First-principles data

Compound & Symmetry & Case & Method & Average displacement of first-nearest-neighbor atoms away from the defect site [Å] & Maximum atomic displacement in the host lattice [Å] \\
\hline
triclinic BaSr$_2$CrF$_8$ & P$\bar{1}$, triclinic & neutral barium on the strontium site, 36-atom supercell & HSE06 & 0.101 & 0.161 \\
rhombohedral Mo$_2$Ru$_4$CuAl & R$\bar{3}$m, rhombohedral & neutral ruthenium vacancy (8-fold site), 32-atom supercell & r²SCAN & -0.117 & 0.151 \\